DFT results

Task: estimate the r²SCAN+rVV10 result for BaNdBi6 (space group Fm-3m).
Answer: volume 31.7 Å³/atom

Q: What does r2SCAN give for PdSrP (space group P6₃/mmc)?
A: The volume is 22.1 Å³/atom.

Q: What does r²SCAN+rVV10 give for YNi2Be2 (space group I4/mmm)?
A: The volume is 13.2 Å³/atom.

Task: estimate the r2SCAN result for CaGaCH (space group P4/nmm).
Answer: volume 13.1 Å³/atom

Task: estimate the r2SCAN result for RuSi2 (space group Cmce).
Answer: volume 13.9 Å³/atom

Q: What does PBEsol give for Mg2PdGa (space group P63/mmc)?
A: The volume is 17.7 Å³/atom.

Task: estimate the optB86b-vdW result for K₂P₂S₆ (space group Immm).
Answer: volume 25.2 Å³/atom

Q: What does r2SCAN give for ZnGa2SiN4 (space group I-42m)?
A: The volume is 10.8 Å³/atom.

Task: estimate the r2SCAN result for SbO₃H (space group Fdd2).
Answer: volume 14.0 Å³/atom

Q: What does r2SCAN give for LiAsF₆ (lithium hexafluoroarsenate(V)) (space group Fm3̄m)?
A: The volume is 13.2 Å³/atom.

Task: estimate the HSE06 result for MgSbO₄B (space group Pnma).
Answer: volume 13.2 Å³/atom

Task: estimate the r²SCAN+rVV10 result for NASICON-type TlTi₂P₃O₁₂.
Answer: volume 13.1 Å³/atom

Q: What does HSE06 give for ordered In₂Ge₀.₅Si₀.₅S₂ (space group P3m1)?
A: The volume is 27.9 Å³/atom.

Task: estimate the r²SCAN+rVV10 result for TiBa₃Si₂O₉ (space group C2/c).
Answer: volume 17.5 Å³/atom

Task: estimate the r²SCAN+rVV10 result for CoTeSeCl₂ (space group Cm).
Answer: volume 23.1 Å³/atom

Q: What does r2SCAN give for Sc2Mo3Sn4 (space group Immm)?
A: The volume is 21.1 Å³/atom.